{"formula": "K2TlBr3", "sg": "Immm", "case": "(010) surface, 6.5 Å film", "xc": "TASK", "remark": "doubtful", "calculated energy band gap [eV]": 6.0}
{"formula": "MgCdZn4O6", "sg": "Cmmm", "xc": "DFT-LDA", "remark": "doubtful: the gap is so narrow that the bands may be inverted", "hole effective mass m_h* harmonically averaged over directions [mₑ]": 0.652}
{"formula": "SrMgZn2Ge2", "sg": "P-3m1", "case": "neutral Ge vacancy, 24-atom cell, from the pure elements", "xc": "GGA-PBEsol", "defect formation enthalpy ΔH_f [eV]": 1.4}
{"formula": "CaFNSr", "sg": "R3m", "xc": "optB86b-vdW", "m_e* [mₑ]": 0.38}
{"formula": "Co5Ni2", "case": "slab model of the (001) surface, about 11 Å thick ({210} on the underlying cubic axes), with Fe for the outermost Co", "xc": "HISS", "remark": "doubtful: the run may have ended in a false, metastable or unconverged electronic or spin state", "N(E) within ~0.2 eV of E_F [states/eV per atom]": 0.121, "spin polarization ratio near the Fermi energy [%]": 43.81, "maximum local spin moment [μB]": 3.359}
{"formula": "AgBa2Ir3Sn4", "sg": "P-4m2", "case": "neutral point defect Ir_i, 30-atom cell", "xc": "BEEF-vdW", "N(E) within ~0.4 eV of E_F [states/eV per atom]": 0.636}
{"formula": "In2Al3PAs4", "sg": "Cm", "case": "(010) surface, 4.1 Å film", "xc": "HSE06 hybrid DFT", "surface energy per unit area [J/m^2]": 0.6}
{"formula": "potassium tin tribromide (KSnBr3)", "sg": "Cmcm", "case": "neutral point defect Sn_Br (next to 2 Sn), 30-atom cell", "xc": "Hartree-Fock", "cell spin magnetic moment [μB]": 1, "maximum local spin moment [μB]": 0.176}
{"formula": "NiCu3", "sg": "P4/mmm", "case": "(110) surface, 3.5 Å film", "xc": "DFT-LDA", "remark": "doubtful", "N(E) within ~0.2 eV of E_F [states/eV per atom]": 1.054}
{"formula": "Al3CoTi4", "sg": "Cm", "case": "(010) facet, 7.5 Å film", "xc": "DFT-LDA", "electron work function [eV]": 3.5}
{"formula": "Al7Ga5", "sg": "C2/m", "case": "(100) facet, 13.1 Å film", "xc": "vdW-DF-cx", "remark": "doubtful", "N(E) within ~0.2 eV of E_F [states/eV per atom]": 0.355}
{"formula": "AuCl2K", "sg": "C2/m", "xc": "HISS", "calculated energy band gap [eV]": 5.6}